First-principles data

monoclinic MnIn$_{15}$Te$_{7}$Se$_{16}$Cl (Cm); r²SCAN+rVV10 (remark: the magnetic order is undecided); magnetic moment 0.1 μB per atom
tetragonal actinium sesquisulfide (I$\bar{4}$2d); DFT-HSE06; calculated band gap 3.1 eV
orthorhombic Ca$_{2}$ZnAs$_{2}$ (Cmc2$_{1}$); DFT-HSE06; calculated band gap 1.5 eV
orthorhombic gadolinium disilicate (Pnma), (1 0 0) slab; DFT-r2SCAN; surface energy 1.0 J/m²
cubic NiPd$_{7}$ (Fm$\bar{3}$m), (1 1 1) slab; DFT-r2SCAN; surface energy 1.5 J/m²
hexagonal tantalum digermanide (P6$_{2}$22); DFT-PBEsol; formation energy -0.3 eV per atom
Cs3LuH6 (C2/m), (010) surface; DFT-r2SCAN (remark: about 0.6 eV less on a face of like energy); semilocal ionisation energy 4.76 eV; semilocal electron affinity 1.61 eV
CuSe2 (Pnnm); DFT-r2SCAN; magnetic moment 0.0 μB per atom
trigonal Ti$_{2}$MoTc$_{2}$Co (P$\bar{3}$m1); DFT-r2SCAN; shear modulus 104 GPa; Young's modulus 269 GPa
ScPd5Sn (P4/mmm), (112) surface; DFT-r2SCAN; surface energy 1.4 J/m²
triclinic Li$_{4}$Ta$_{7}$PoO$_{22}$ (P1); r²SCANh; calculated band gap 1.5 eV
Be31ZnC16 (I-43m); DFT-r2SCAN; magnetic moment 0.0 μB per atom